Simulation summary

When SrCl2 (Fm-3m) is measured, a = 6.977 Å (fluorite type) and the density is 3.052 g/cm³ (fluorite, 300 K, X-ray). fluorite-type SrCl2 was studied in DFT (PBEsol), where its unit-cell parameter a equals 6.917 angstrom, its mass density equals 3.182 g cm⁻³ and its mean nearest-neighbor separation equals 2.995 angstrom.

Within SevenNet-l3i5 (machine-learned potential), Li2TaPO6 in P4/m is found to have an average volume per atom of 9.7 A^3/atom.